Computed values

Within r2SCAN+rVV10 shifted to the HSE06 gap, Ba8AsP3Cl4 in R-3m is found to have a calculated onset above band gap of 0.03 eV, an onset of direct absorption at 10 per μm of 2.49 eV, a direct absorption at 589 nm of 7.2 per μm and an efficiency of an ideal solar cell 0.5 μm thick by direct absorption of 26.7 %.

Y3PtSi3 in C2/m was studied in r2SCAN, where its mean Bader basin volume (Y) equals 16.0 Å³, its mean Bader basin volume (Pt) equals 25.3 Å³ and its mean Bader basin volume (Si) equals 23.3 Å³.

PtTeCl2 in P21/m was studied in r2SCAN+rVV10 shifted to the HSE06 gap, where its refractive index at long wavelengths equals 2.85, its electronic permittivity equals 8.13, its refractive index at 589 nm equals 3.35, its birefringence at long wavelengths equals 0.525, its birefringence at 589 nm equals 0.783 and its onset of direct absorption at 1 per μm equals 2.44 eV.

The 121Sb Mössbauer parameters of PdCs6Sb2 in R-3m was studied in r2SCAN+rVV10, where its isomer shift against InSb (Sb) equals 1.00 mm/s, its quadrupole coupling (Sb) equals -2.50 mm/s, its field gradient Vzz (Sb) equals 5.71 ×10²¹ V/m² and its field gradient's asymmetry (Sb) equals 0.00.

Na2DyTmSe4 in P2/m was studied in r2SCAN+rVV10, where its electron density of states mass equals 1.1 m_e, its effective density of conduction states at 300 K equals 2.8e+19 per cm³, its distance to the next conduction band equals 0.01 eV, its hole mass equals 0.71 m_e, its hole density of states mass equals 1.4 m_e and its effective density of valence states at 300 K equals 4.3e+19 per cm³.

Ag3GeP7 in P21/m was studied in r2SCAN, where its field gradient Vzz (Ge) equals -6.60 ×10²¹ V/m², its field gradient's asymmetry (Ge) equals 0.72, its quadrupole coupling size (Ge) equals 31.3 MHz and its highest NQR line (Ge) equals 4.98 MHz.

Within r2SCAN, Ta2YRb3O8 in P-3m1 is found to have a hole mass (in the ab plane) of 4.7 m_e and a hole mass (along c) of 4.1 m_e.

K2Zr(C2O4)3·2H2O in C2/c was studied in r2SCAN+rVV10, where its nearest neighbours (H–O) equals 0.97 Å, its nearest neighbours (C–O) equals 1.22 Å, its nearest neighbours (Zr–O) equals 2.12 Å and its nearest neighbours (K–O) equals 2.72 Å.

Within r2SCAN, LuU4O4S5 in I4/mmm is found to have an electrons per atom (filled shells, U 5f) of 2.8, a band centre from the Fermi level (filled shells, U 5f) of -1.31 eV, an electrons per atom (filled shells, O 2p) of 4.6, a band centre from the Fermi level (filled shells, O 2p) of -5.54 eV, an electrons per atom (filled shells, S 3p) of 4.6 and a band centre from the Fermi level (filled shells, S 3p) of -3.66 eV.

Within r2SCAN, UCr2Rb2O10 in P-1 is found to have a bulk over shear modulus of 2.00, a longitudinal sound speed of 2.76 km/s, a transverse sound speed of 1.51 km/s, a mean sound speed of 1.69 km/s, a Debye temperature of 192 K and a minimum lattice thermal conductivity of 0.47 W/(m K).

Within r2SCAN+U, HfMnMg2O6 in R3 is found to have a quadrupole coupling size (Hf) of 438 MHz and a highest NQR line (Hf) of 93.9 MHz.

NaAlSe2 in I4/mcm was studied in r2SCAN, where its electrons per atom (filled shells, Al 3p) equals 1.7, its electrons per atom (filled shells, Se 4p) equals 4.8 and its band centre from the valence band top (filled shells, Se 4p) equals -1.96 eV.